Q: What does HSE06 give for a neutral Te-on-Br antisite in Tl5Te2Br in I4/mcm (32-atom cell, from the pure elements) (remark: doubtful: it includes the strain energy of another functional's geometry)?
A: The defect formation enthalpy ΔH_f is 1.54 eV.